Formula  Case  Theory  Remark  a-axis Born effective charge averaged over the Zr atoms [e]  Average Z*bb(Zr) [e]  ⟨Z*cc⟩ of Zr [e]  a-axis Born effective charge averaged over the O atoms [e]  Average Z*bb(O) [e]  ⟨Z*cc⟩ of O [e]
perovskite (BaZrO3)_8 containing 6 substitutional Ca at Ba positions  one stress-free SQS supercell, P42mc symmetry, apc ≤ bpc ≤ cpc  PBEsol on r²SCAN+rVV10 geometries  not checked against measurements  5.89  5.79  5.79  -2.81  -2.78  -2.78